Simulation summary

AlGa3N4 (P-43m) by LDA (remark: doubtful: it includes the strain energy of another functional's geometry) -> excess enthalpy over a mechanical mixture of F-43m GaN and F-43m AlN -1.967 meV atom⁻¹